First-principles data

BLYP gives La2P (Pnnm) an electronic density of states near the Fermi level (within about 0.2 eV) of 1.409 states/eV per atom.
r2SCAN predicts that Mn2Fe2HfZrSi4 (C222) (+1.8% shear strain between [010] and [001]) has an electronic density of states near the Fermi level (within about 0.2 eV) of 0.408 states/eV per atom, a spin polarisation in the vicinity of the Fermi level of 25.69 %, a maximum local spin moment of 2.819 μB, an E_strained − E_unstrained of 1.384 meV per atom and a shearing stress (τ) of 1.779 GPa.